Simulation summary

vdW-DF-cx gives WZrSiGe (Pmm2) a density of states within about 0.2 eV of the Fermi level of 0.435 states/eV per atom.
GGA-PBEsol predicts that Ti4S5 (I4/m) has a density of states within about 0.2 eV of the Fermi level of 0.688 states/eV per atom.